First-principles data

| compound | case | theory | remark | IE_v [eV] | IP_ad (cation rearranges during geometry optimization) [eV] | vertical electron affinity [eV] | AEA [eV] | vertical detachment energy of the anion [eV] |
|---|---|---|---|---|---|---|---|---|
| gaseous P(SiH3) | name: (silyl)phosphorus | PBE0-D3(BJ)//ωB97X-D3(BJ) | not checked against measurements | 9.66 | 8.03 | 1.42 | 1.61 | 1.72 |